DFT results

Al1 Hf2 O8 Ta1 [#82]
functional: DFT-PBEsol
formation energy: -3.31 eV per atom

Al5 As6 Ga1 [#25]
functional: SCAN
remark: doubtful: it includes the strain energy of another functional's geometry
formation energy: -0.57 eV per atom

Sr2TiReO6 [Fm-3m]
functional: DFT (r2SCAN)
remark: doubtful: it includes the strain energy of another functional's geometry
formation energy: -2.87 eV per atom

Si3CGe2 [Cm]
functional: PET-MAD-S 1.6 (machine-learned potential)
formation energy: 0.23 eV per atom

Al2 La1 N4 Sc1 [#166]
functional: DFT-PBEsol
formation energy: -1.29 eV per atom

Hf1 N3 Nb2 [#164]
functional: DFT-PBEsol
remark: doubtful: it includes the strain energy of another functional's geometry
formation energy: -1.64 eV per atom

Au2 In6 Sn1 [#164]
functional: SevenNet-0 (machine-learned potential)
formation energy: -0.17 eV per atom

Zr3Al [Pm-3n]
functional: DFT-PBEsol
formation energy: -0.26 eV per atom

Ru3 Si2 [#187]
functional: WC
remark: doubtful: it includes the strain energy of another functional's geometry
formation energy: -0.13 eV per atom

Hf1 Pt1 Se4 [#164]
functional: r2SCAN+rVV10
formation energy: -1.00 eV per atom

I1 P2 Sr1 Ta1 [#46]
functional: PET-OMAD-S (machine-learned potential)
formation energy: -0.72 eV per atom

C4 Si3 Zr1 [#160]
functional: DFT-PBEsol
formation energy: -0.08 eV per atom

ordered MoSe₀.₂₅Te₁.₇₅ [#6]
functional: WC
remark: doubtful: it includes the strain energy of another functional's geometry
formation energy: -0.34 eV per atom

SnPbSTe [R3m]
functional: DFT (LDA)
formation energy: -0.18 eV per atom

As3 Ga2 In4 Sb3 [#38]
functional: DFT (r2SCAN)
remark: doubtful: it includes the strain energy of another functional's geometry
formation energy: -0.02 eV per atom

Hf1 Si4 Ti1 Zr2 [#25]
functional: DFT-PBE
formation energy: -0.51 eV per atom

O6 Pb2 Sn1 Ti1 [#123]
functional: DFT (LDA)
formation energy: -2.22 eV per atom

ordered CdS₀.₇₅Se₀.₂₅ [#156]
functional: DFT (r2SCAN)
formation energy: -0.78 eV per atom

YPaO4 [I41/amd]
functional: r2SCAN+D3(BJ)
formation energy: -4.07 eV per atom

C1 Pb1 Sn1 Ti1 [#156]
functional: DFT-PBE
formation energy: 0.48 eV per atom

Al4 S1 Se2 Te1 [#160]
functional: PBE+D3(BJ)
formation energy: -0.59 eV per atom

Al2 S5 Zn2 [#164]
functional: PET-OMat-S+D3(BJ) (machine-learned potential)
formation energy: -0.91 eV per atom

Ga2 Sn1 V9 [#47]
functional: DFT-PBE
formation energy: -0.13 eV per atom

B1 La1 Zn2 [#180]
functional: DFT-PBE
formation energy: 0.00 eV per atom

ordered Hf₀.₅Zr₀.₅Al₃ [#107]
functional: PET-OMat-S (machine-learned potential)
formation energy: -0.43 eV per atom

Hf1 N2 Ta1 [#123]
functional: DFT-PBE
formation energy: -1.30 eV per atom

Ge1 Mn1 Se3 [#146]
functional: DFT-PBE
remark: not the ground state
formation energy: -0.25 eV per atom

ordered Ge₀.₂Si₀.₈C [#119]
functional: vdW-DF-C09
formation energy: -0.11 eV per atom

PbSnZr2O6 [R3m]
functional: DFT-PBE
remark: doubtful: it includes the strain energy of another functional's geometry
formation energy: -2.48 eV per atom

TlSe-type TlInS2 [I4/mcm]
functional: DFT (r2SCAN)
formation energy: -0.70 eV per atom

Ge1 Si2 [#44]
functional: DFT (r2SCAN)
formation energy: 0.01 eV per atom

Be2 Ge2 Li1 [#129]
functional: r2SCAN+D3(BJ)
remark: doubtful: it includes the strain energy of another functional's geometry
formation energy: 0.00 eV per atom